tetragonal BaSrF4 in P4/nmm by vdW-DF-cx => lowest optical phonon at the zone centre (negative if imaginary) 63.83 cm⁻¹